Calculated properties

At the vdW-DF2 level, a neutral H interstitial in YPtZnAl2 (I4mm) (25-atom cell, from the pure elements) (remark: doubtful: it includes the strain energy of another functional's geometry) shows a formation energy E_f of 0.55 eV.
At the optB88-vdW level, a neutral Zn interstitial (Zn_i) in rhombohedral barium zinc oxide Ba3ZnO4 (R-3c) (supercell size: 32 atoms, reference: pure elements) (remark: doubtful: it includes the strain energy of another functional's geometry) shows a formation energy E_f of 2.97 eV.